DFT results

Formula & Space group & Case & Method & Remark & Result \\
\hline
orthorhombic BiIn2Sr(100) slab & Pmmn & 9.7 Å film & DFT-LDA & - & theoretical E_gap 0.0 eV \\
tetragonal Au5Bi4Cu(110) slab & I4 & 12.1 Å film & r²SCAN & - & electron work function 4.4 eV \\
hexagonal Ag2S6TeV3 & P-62m & zinc-for-silver substitution (Zn_Ag), 1 in 6 & r²SCAN & - & density of electronic states g(E) within roughly 0.4 eV on either side of the Fermi level 0.357 states/eV per atom \\
orthorhombic Mn3Si (trimanganese silicide) & Pmmn & neutral vacant manganese site (VMn) (site 1 of 2), 32-atom cell & GGA-PBEsol & doubtful & density of electronic states g(E) within roughly 0.4 eV on either side of the Fermi level 1.070 states/eV per atom; spin polarization ratio near the Fermi energy 4.47 %; total spin magnetic moment of the cell 1.627 μ_B; highest spin moment of any atom 1.783 μ_B \\
monoclinic Ge4STe3 & Cm & neutral oxygen interstitial defect (O_i), 32-atom cell, from the pure elements & MACE-MPA-0 (machine-learned potential) & - & energy of formation -1.2 eV \\
La8Ir3Te4Se & R-3m & neutral La interstitial, 32-atom cell & GGA-PBEsol & - & density of electronic states g(E) within roughly 0.4 eV on either side of the Fermi level 0.720 states/eV per atom \\
Mn3Ge & P63/mmc & (10-11) surface, 9.0 Å film & HISS & doubtful: it includes the strain energy of another functional's geometry & surface energy per unit area 1.5 J/m2 \\
monoclinic CdMgSSe & Cm & - & DFT-LDA & doubtful: it includes the strain energy of another functional's geometry & ΔHf -0.9 eV/atom \\
hexagonal Nb3S4 & P63/m & - & rSCAN & - & density of electronic states g(E) within roughly 0.4 eV on either side of the Fermi level 0.424 states/eV per atom \\
rhombohedral C4HfNb2Ta(11-20) slab & R3m & 4.8 Å film & PET-MAD-S 1.6 (machine-learned potential) & - & surface energy per unit area 3.8 J/m2 \\
triclinic Hg3Mg2SbTe6Zn2 & P1 & far pair & GGA-PBEsol & doubtful: the cells may differ in a second way, such as a distortion that only some of them made, so their differences needn't come from the stated change & binding energy Eb of the defect pair (negative for attraction) 0.304 eV \\
monoclinic Al4As2GaInSb4 & Cm & - & HSE & - & mean nearest-neighbour (NN) distance of antimony for a coordination number of 4 2.672 Å; mean nearest-neighbour (NN) distance of arsenic for a coordination number of 4 2.549 Å \\
trigonal S7Sn4Te & P3m1 & 2D sheet, 1 layer & r2SCAN+D3(BJ) & doubtful & ionisation energy 6.5 eV \\
tetragonal Pd5Rh(110) slab & P4/mmm & 3.9 Å film & r2SCAN+D3(BJ)-ATM & - & surface energy per unit area 2.1 J/m2 \\
monoclinic Cu2NPZr6 & C2/m & - & PET-OMAD-S (machine-learned potential) & - & ΔHf -0.8 eV/atom \\
tetragonal Al3FeMn2(110) slab & P4/mmm & 8.0 Å film & HLE17 & - & magnetic moment per atom 1.4 μ_B/atom \\
orthorhombic F4NiSr(010) slab & Cmc21 & 21.5 Å film & HSE & not the ground state & theoretical E_gap 5.6 eV \\
Ga3Mg4Pt2 & - & (100)-oriented slab, about 14 Å thick (on the ordered crystal's own axes), with In for the outermost Mg & r²SCAN & - & density of electronic states g(E) within roughly 0.2 eV on either side of the Fermi level 0.256 states/eV per atom \\
rhombohedral C4Hf2NbTa & R-3m & neutral carbon interstitial (C_i), 32-atom cell & HSE & - & density of electronic states g(E) within roughly 0.4 eV on either side of the Fermi level 0.216 states/eV per atom \\
Mo3IrPt2 & P2/m & (100) surface, 14.6 Å film & r²SCAN & - & surface energy per unit area 2.5 J/m2 \\
TlIn4I5 & Immm & (100) surface, 7.2 Å film & GGA-PBEsol & - & surface energy per unit area 0.2 J/m2 \\
ZrSnS2Se2 & P3m1 & Cl substituting for S (next to 3 Zr), 12.5% Cl & rev-vdW-DF2 & - & theoretical widest gap in the density of states around EF 0.427 eV; theoretical energy separation between the highest filled and lowest empty states 0.000 eV \\
rhombohedral Co4Cu3O8Pt & R-3m & - & r²SCAN & - & ΔHf -1.1 eV/atom \\
W3SnS7Se & P3m1 & neutral S vacancy (site 3 of 7), 36-atom cell & r2SCAN+rVV10 & doubtful: the cells may differ in a second way, such as a distortion that only some of them made, so their differences needn't come from the stated change & density of electronic states g(E) within roughly 0.4 eV on either side of the Fermi level 0.031 states/eV per atom \\
L12 InPt3 & - & tungsten-for-indium substitution (WIn), 1 in 8 & SOGGA11 & - & density of electronic states g(E) within roughly 0.4 eV on either side of the Fermi level 0.571 states/eV per atom \\
monoclinic Pd7V5 & C2/m & - & MEAM (force field) & - & arithmetic mean of the Voigt and Reuss shear moduli 60.47 GPa; Young's modulus E in the Hill approximation 166.2 GPa; polycrystalline Poisson's ratio ν (Hill average) 0.374; longitudinal wave speed cL in a polycrystal 5.596 km/s; shear sound speed (polycrystalline) 2.508 km/s; elastic-constant Debye temperature TD 346.3 K \\
tetragonal AsCaLi & P4/nmm & - & MACE-MPA-0+D3(BJ) (machine-learned potential) & - & volume per atom 20 A^3/atom \\
AlC2Ta3 MAX phase & - & magnesium-for-aluminum substitution (MgAl), 25% Mg & vdW-DF2 & - & density of electronic states g(E) within roughly 0.4 eV on either side of the Fermi level 0.300 states/eV per atom \\
tetragonal B2Nb3 & P4/mbm & - & r2SCAN+SOC & - & density of electronic states g(E) within roughly 0.4 eV on either side of the Fermi level 0.304 states/eV per atom \\
rhombohedral In3Se4 & R-3m & antimony-for-indium substitution (SbIn) (6-fold site), 1 in 12 & r2SCAN+rVV10 & - & unit cell dimension a 4.013 Å; c-axis lattice parameter 38.22 Å; doped-site bond distance d_avg, averaged over the 6 nearest neighbours 2.860 Å; ΔV_atom/V_atom 0.770 % \\
TiNbWAl & F-43m & - & r2SCAN+SOC & - & density of electronic states g(E) within roughly 0.2 eV on either side of the Fermi level 0.292 states/eV per atom; mean magnitude of the group velocity on the Fermi surface 1.766 10⁵ m/s \\
monoclinic Ge2In4Sr3 & C2/m & - & r²SCAN & - & unit cell dimension a 12.21 Å; b lattice parameter 4.650 Å; c-axis lattice parameter 9.448 Å; theoretical density 5.607 g/cc; mean nearest-neighbour distance 2.943 Å; conventional-cell β 106.8 ° \\